Relaxed structures from a DFT study of N(CH3)3 adsorbed on Al/Cu-terminated θ-CuAl2(101)

They can include metastable forms and reference structures, such as a clean host or a free molecule. Learned potentials proposed many of the starting structures, and made any amorphous part.

A slab (Al48C3Cu24H9N), relaxed in rev-vdW-DF2 with the first 30 atoms held:
85
Lattice="12.0884 0 0 -3.0221 11.6434 0 0 0 22.5" pbc="T T F"
Al 3.979 2.763 6
Al 10.023 2.763 6
Al 0.957 6.644 6
Al 7.001 6.644 6
Al -2.065 10.525 6
Al 3.979 10.525 6
Cu 0 1.254 6.348
Cu 6.044 1.254 6.348
Cu 3.022 5.135 6.348
Cu 9.066 5.135 6.348
Cu 0 9.016 6.348
Cu 6.044 9.016 6.348
Al 0.957 3.626 6.696
Al 7.001 3.626 6.696
Al 3.979 7.507 6.696
Al 10.023 7.507 6.696
Al 0.957 11.388 6.696
Al 7.001 11.388 6.696
Al 2.065 1.235 7.896
Al 8.11 1.235 7.896
Al -0.957 5.116 7.896
Al 5.088 5.116 7.896
Al 2.065 8.997 7.896
Al 8.11 8.997 7.896
Cu 3.022 3.607 8.244
Cu 9.066 3.607 8.244
Cu 0 7.488 8.244
Cu 6.044 7.488 8.244
Cu 3.022 11.369 8.244
Cu 9.066 11.369 8.244
Al 5.07 2.082 8.588
Al 11.123 2.092 8.589
Al 2.049 5.963 8.589
Al 8.083 5.954 8.577
Al -0.985 9.843 8.593
Al 5.073 9.837 8.602
Al 10.04 7.43 9.715
Al 7 11.356 9.725
Al 0.976 3.564 9.765
Al 7.012 3.566 9.756
Al 3.989 7.443 9.763
Al 0.965 11.327 9.755
Cu 3.013 2.04 10.145
Cu 9.051 2.051 10.127
Cu -0.008 5.913 10.147
Cu 6.026 5.92 10.149
Cu 3.006 9.804 10.148
Cu 9.026 9.829 10.191
Al 0.966 0.507 10.503
Al 6.999 0.509 10.488
Al 3.987 4.368 10.506
Al 10.043 4.356 10.503
Al 0.986 8.235 10.501
Al 6.996 8.248 10.515
Al 8.072 5.849 11.622
Al -0.972 9.751 11.581
Al 5.032 9.78 11.643
Al 5.039 1.995 11.655
Al 11.069 1.971 11.67
Al 2.018 5.868 11.656
Cu 9.114 8.148 11.942
Cu 3.045 0.42 12.035
Cu 9.069 0.438 11.983
Cu 0.02 4.289 12.038
Cu 6.067 4.3 12.037
Cu 3.05 8.186 12.042
Al 1.661 2.502 12.343
Al 7.714 2.516 12.337
Al -1.357 6.376 12.328
Al 4.668 6.376 12.341
Al 1.665 10.274 12.341
Al 7.647 10.282 12.38
H -2.149 9.753 14.435
H 8.217 8.069 14.486
N 7.861 10.159 14.515
H -2.573 11.49 14.494
H 6.502 8.54 14.682
H 10.19 0.495 14.829
C 9.26 10.493 14.881
H 5.906 10.884 14.901
C 7.535 8.784 14.969
C 6.944 11.12 15.173
H -2.712 10.484 15.978
H 7.639 8.714 16.066
H 7.067 11.059 16.268

A slab (Al48C3Cu24H9N), relaxed in rev-vdW-DF2 with the first 30 atoms held:
85
Lattice="12.0884 0 0 -3.0221 11.6434 0 0 0 22.5" pbc="T T F"
Al 3.979 2.763 6
Al 10.023 2.763 6
Al 0.957 6.644 6
Al 7.001 6.644 6
Al -2.065 10.525 6
Al 3.979 10.525 6
Cu 0 1.254 6.348
Cu 6.044 1.254 6.348
Cu 3.022 5.135 6.348
Cu 9.066 5.135 6.348
Cu 0 9.016 6.348
Cu 6.044 9.016 6.348
Al 0.957 3.626 6.696
Al 7.001 3.626 6.696
Al 3.979 7.507 6.696
Al 10.023 7.507 6.696
Al 0.957 11.388 6.696
Al 7.001 11.388 6.696
Al 2.065 1.235 7.896
Al 8.11 1.235 7.896
Al -0.957 5.116 7.896
Al 5.088 5.116 7.896
Al 2.065 8.997 7.896
Al 8.11 8.997 7.896
Cu 3.022 3.607 8.244
Cu 9.066 3.607 8.244
Cu 0 7.488 8.244
Cu 6.044 7.488 8.244
Cu 3.022 11.369 8.244
Cu 9.066 11.369 8.244
Al 5.07 2.082 8.588
Al 11.123 2.092 8.589
Al 2.049 5.963 8.589
Al 8.083 5.954 8.577
Al -0.985 9.843 8.593
Al 5.073 9.837 8.602
Al 10.04 7.43 9.716
Al 7 11.356 9.724
Al 0.976 3.565 9.765
Al 7.012 3.566 9.755
Al 3.989 7.443 9.763
Al 0.966 11.327 9.755
Cu 3.012 2.04 10.145
Cu 9.051 2.051 10.127
Cu -0.008 5.913 10.147
Cu 6.026 5.92 10.149
Cu 3.006 9.804 10.148
Cu 9.026 9.829 10.191
Al 0.966 0.507 10.503
Al 6.998 0.51 10.488
Al 3.987 4.368 10.506
Al 10.043 4.357 10.503
Al 0.986 8.235 10.501
Al 6.996 8.249 10.516
Al 8.072 5.85 11.622
Al -0.972 9.751 11.581
Al 5.033 9.78 11.644
Al 5.039 1.995 11.655
Al 11.069 1.971 11.669
Al 2.018 5.869 11.656
Cu 9.114 8.149 11.942
Cu 3.045 0.42 12.035
Cu 9.068 0.438 11.983
Cu 0.019 4.289 12.038
Cu 6.066 4.3 12.037
Cu 3.05 8.187 12.042
Al 1.66 2.502 12.344
Al 7.714 2.516 12.337
Al -1.357 6.376 12.328
Al 4.669 6.377 12.341
Al 1.665 10.274 12.341
Al 7.651 10.287 12.379
H -2.153 9.72 14.438
H 8.179 8.071 14.487
N 7.865 10.167 14.515
H -2.542 11.466 14.493
H 6.474 8.576 14.684
H 10.237 0.517 14.829
C 9.27 10.474 14.882
H 5.926 10.935 14.895
C 7.512 8.8 14.971
C 6.967 11.147 15.171
H -2.703 10.465 15.979
H 7.615 8.729 16.067
H 7.085 11.082 16.266

A slab (Al48C3Cu24H9N), relaxed in rev-vdW-DF2 with the first 30 atoms held:
85
Lattice="12.0884 0 0 -3.0221 11.6434 0 0 0 22.5" pbc="T T F"
Al 3.979 2.763 6
Al 10.023 2.763 6
Al 0.957 6.644 6
Al 7.001 6.644 6
Al -2.065 10.525 6
Al 3.979 10.525 6
Cu 0 1.254 6.348
Cu 6.044 1.254 6.348
Cu 3.022 5.135 6.348
Cu 9.066 5.135 6.348
Cu 0 9.016 6.348
Cu 6.044 9.016 6.348
Al 0.957 3.626 6.696
Al 7.001 3.626 6.696
Al 3.979 7.507 6.696
Al 10.023 7.507 6.696
Al 0.957 11.388 6.696
Al 7.001 11.388 6.696
Al 2.065 1.235 7.896
Al 8.11 1.235 7.896
Al -0.957 5.116 7.896
Al 5.088 5.116 7.896
Al 2.065 8.997 7.896
Al 8.11 8.997 7.896
Cu 3.022 3.607 8.244
Cu 9.066 3.607 8.244
Cu 0 7.488 8.244
Cu 6.044 7.488 8.244
Cu 3.022 11.369 8.244
Cu 9.066 11.369 8.244
Al 5.073 2.074 8.603
Al 11.104 2.082 8.591
Al 2.048 5.963 8.588
Al 8.101 5.973 8.588
Al -0.973 9.843 8.589
Al 5.061 9.836 8.578
Al 6.999 3.594 9.722
Al 7.019 11.311 9.716
Al 0.966 3.565 9.755
Al 3.989 7.447 9.755
Al 10.043 7.445 9.766
Al 0.967 11.324 9.762
Cu 3.008 2.042 10.149
Cu -0.01 5.921 10.146
Cu 6.028 5.933 10.128
Cu 3.004 9.801 10.149
Cu 9.058 9.793 10.147
Cu 9.028 2.066 10.189
Al 0.99 0.471 10.5
Al 6.994 0.491 10.518
Al 3.975 4.391 10.488
Al 10.033 4.388 10.502
Al 0.964 8.249 10.507
Al 7.019 8.239 10.504
Al 5.04 2.021 11.646
Al 11.121 1.988 11.573
Al 5.047 9.733 11.626
Al 2.015 5.876 11.656
Al 8.047 5.852 11.665
Al -1.003 9.75 11.656
Cu 9.111 0.385 11.942
Cu 3.054 0.426 12.042
Cu 0.022 4.3 12.036
Cu 6.043 4.319 11.984
Cu 3.044 8.181 12.037
Cu 9.086 8.169 12.038
Al 1.667 2.513 12.341
Al -1.364 6.38 12.347
Al 4.689 6.396 12.338
Al 1.649 10.259 12.341
Al 7.707 10.256 12.329
Al 7.678 2.55 12.374
H 9.883 1.661 14.442
H 7.881 0.319 14.483
N 7.913 2.438 14.511
H 9.782 3.447 14.494
H 6.281 1.094 14.688
H 7.609 4.511 14.832
C 9.348 2.514 14.883
H 6.127 3.524 14.868
C 7.343 1.146 14.969
C 7.185 3.553 15.161
H 9.454 2.488 15.981
H 7.439 1.059 16.065
H 7.274 3.463 16.258

A slab (Al48C3Cu24H9N), relaxed in rev-vdW-DF2 with the first 30 atoms held:
85
Lattice="12.0884 0 0 -3.0221 11.6434 0 0 0 22.5" pbc="T T F"
Al 3.979 2.763 6
Al 10.023 2.763 6
Al 0.957 6.644 6
Al 7.001 6.644 6
Al -2.065 10.525 6
Al 3.979 10.525 6
Cu 0 1.254 6.348
Cu 6.044 1.254 6.348
Cu 3.022 5.135 6.348
Cu 9.066 5.135 6.348
Cu 0 9.016 6.348
Cu 6.044 9.016 6.348
Al 0.957 3.626 6.696
Al 7.001 3.626 6.696
Al 3.979 7.507 6.696
Al 10.023 7.507 6.696
Al 0.957 11.388 6.696
Al 7.001 11.388 6.696
Al 2.065 1.235 7.896
Al 8.11 1.235 7.896
Al -0.957 5.116 7.896
Al 5.088 5.116 7.896
Al 2.065 8.997 7.896
Al 8.11 8.997 7.896
Cu 3.022 3.607 8.244
Cu 9.066 3.607 8.244
Cu 0 7.488 8.244
Cu 6.044 7.488 8.244
Cu 3.022 11.369 8.244
Cu 9.066 11.369 8.244
Al 5.07 2.082 8.588
Al 11.123 2.092 8.589
Al 2.049 5.962 8.589
Al 8.083 5.955 8.577
Al -0.985 9.844 8.592
Al 5.073 9.836 8.602
Al 10.04 7.43 9.716
Al 6.999 11.356 9.723
Al 0.976 3.564 9.766
Al 7.012 3.566 9.755
Al 3.989 7.443 9.762
Al 0.966 11.327 9.755
Cu 3.012 2.04 10.146
Cu 9.05 2.051 10.128
Cu -0.008 5.912 10.147
Cu 6.026 5.92 10.149
Cu 3.007 9.805 10.149
Cu 9.027 9.829 10.19
Al 0.966 0.507 10.502
Al 6.997 0.51 10.488
Al 3.986 4.368 10.507
Al 10.042 4.357 10.504
Al 0.988 8.234 10.5
Al 6.995 8.252 10.517
Al 8.07 5.851 11.624
Al -0.969 9.751 11.576
Al 5.037 9.782 11.645
Al 5.038 1.995 11.656
Al 11.069 1.97 11.667
Al 2.018 5.869 11.656
Cu 9.112 8.148 11.942
Cu 3.044 0.419 12.035
Cu 9.066 0.438 11.983
Cu 0.019 4.288 12.038
Cu 6.066 4.3 12.037
Cu 3.053 8.188 12.042
Al 1.658 2.499 12.346
Al 7.712 2.515 12.338
Al -1.359 6.375 12.329
Al 4.669 6.377 12.341
Al 1.666 10.275 12.341
Al 7.666 10.302 12.376
H -2.191 9.508 14.444
H 7.969 8.062 14.477
N 7.889 10.18 14.513
H -2.385 11.286 14.501
H 6.33 8.752 14.678
H 10.493 0.59 14.838
C 9.318 10.33 14.886
H 6.047 11.165 14.877
C 7.386 8.859 14.964
C 7.102 11.253 15.167
H -2.664 10.307 15.984
H 7.482 8.773 16.06
H 7.199 11.167 16.263
